Calculated properties

LDA run on tetragonal ZnNi4Y2As3 (P-4m2), neutral yttrium vacancy defect (Vac_Y), 30-atom cell, from the pure elements (remark: doubtful: it includes the strain energy of another functional's geometry) finished: formation energy E_f = 4.7 eV
r2SCAN run on cubic CuSrGe (P213), (001) surface, 9.7 Å film (remark: doubtful: it includes the strain energy of another functional's geometry) finished: surface energy γ = 0.9 J/m^2
r2SCAN run on monoclinic PtLaGe2 (P21/m), aluminum at the germanium position (Al_Ge) (3-fold site), 1 in 16 finished: electronic density of states near the Fermi level (within about 0.4 eV) = 0.380 states/eV per atom
PBEsol+U+SOC run on orthorhombic europium dihydride (Pnma), (010) surface, 5.4 Å film finished: electron affinity (EA) = 1.3 eV
mTASK run on tetragonal FeHfScMg (P4mm), (110) surface, 6.5 Å film finished: theoretical band gap = 0.0 eV
PET-OMat-S+D3(BJ) (machine-learned potential) run on rhombohedral ZnCd4S5 (R3m) finished: modulus of rigidity (Hill average) = 17.97 GPa, E_VRH = 49.08 GPa, elastic stiffness constant C11 = 88.21 GPa, elastic stiffness constant C12 = 46.49 GPa, elastic stiffness constant C13 = 44.11 GPa, elastic stiffness constant C33 = 102.3 GPa
r2SCAN-L run on monoclinic Zn2Mg2S3Te (Cm), (010) surface, 10.0 Å film finished: E_vac − E_VBM = 5.9 eV
PET-OMAD-S (machine-learned potential) run on LaZnSi (P-6m2), (11-20) surface, 4.2 Å film finished: surface energy γ = 1.1 J/m^2
HSE06 run on orthorhombic C2A (Ima2), carbon at the aluminum position (C_Al) (4-fold site), 1 in 8 finished: theoretical widest DOS gap near the Fermi level EF = 2.563 eV, theoretical HOMO-LUMO gap = 2.563 eV, cell spin magnetic moment = 1 Bohr magnetons, maximum spin magnetic moment on a single atom = 0.239 Bohr magnetons
rev-vdW-DF2 run on monoclinic Ti3Te2Se (C2/m) (remark: doubtful: it relaxed to a cell whose proportions differ from the given one's by over 8%) finished: atomic volume = 21 Å^3/atom
rVV10 run on 4Ha-niobium(IV) selenide, sodium at the niobium position (Na_Nb) (site 1 of 3), 1 in 16 (remark: doubtful: the cells may differ in a second way, such as a distortion that only some of them made, so their differences needn't come from the stated change) finished: electronic density of states near the Fermi level (within about 0.4 eV) = 0.698 states/eV per atom
HSE06 run on orthorhombic TaLa2N3O (Immm), (100) surface, 5.9 Å film finished: surface energy γ = 1.5 J/m^2
r2SCAN run on monoclinic Co2La6N (C2/m) finished: theoretical band gap = 0.0 eV
HSE06 run on orthorhombic Cu5RuTi6 (Cmm2), (010) surface, 13.1 Å film finished: workfunction = 4.2 eV
PBEsol run on orthorhombic Sr2Ba2Se3Te (Pmmm) finished: modulus of rigidity (Hill average) = 23.45 GPa, E_VRH = 58.78 GPa, energy relative to the composition-weighted average of Ba4Se3Te and Sr4Se3Te in their Pmmm forms = 34.02 meV/atom, Voigt-Reuss-Hill Poisson ratio ν_VRH = 0.254, vL (polycrystal) = 3.804 km/s, polycrystalline transverse sound velocity = 2.186 km/s
PBEsol run on orthorhombic Zn3Cu3Au2 (Pmmm), nickel at the copper position (Ni_Cu) (next to 4 Au, 4 Cu and 4 Zn), 1 in 12 finished: electronic density of states near the Fermi level (within about 0.4 eV) = 0.310 states/eV per atom